crystal & case & functional & remark & result \\
\hline
O_i in amorphous InGaZnO$_4$ with a low mass density of 5.24 g/cm³ & at the position where it settles into a peroxide moiety at charge 0, one O bridging In atoms at 2.15 and 2.43 Å, the other bridging In atoms at 2.15 and 2.23 Å & HSE06 (relaxed in HSE06) & a learned potential made the glass; not checked against measurements, and a related check on crystals missed; one site in one model; includes a lasting rearrangement of the glass & effective U of the defect -0.89 eV \\
interstitial C near the interface of SiO$_2$ with the polar 4H-SiC faces, (0001) and (000-1) & 3.3 Å into the amorphous SiO2 from interface 1, the Si face, (0001), of 4H-SiC against SiO2, bonded to 1 O + 1 Si at charge +2, bonded to 1 O + 2 Si at charge -2 & HSE06 & one site in one model; includes a wider rearrangement of the stack; this method missed its lab check & effective Hubbard correlation energy U of the defect at charge +1 0.23 eV; effective Hubbard correlation energy U of the defect at charge 0 2.18 eV; effective Hubbard correlation energy U of the defect at charge -1 1.31 eV \\